Simulation summary

When Ag2ZrCl6 [P-31m, No. 162] (ion: Ag, by: vacancy, directions: 3) is calculated with PBEsol (on a learned potential's structures, which DFT didn't relax again where its forces were small, with any size correction from that potential's own relaxations), the activation barrier for silver vacancy migration in three dimensions is 0.27 eV.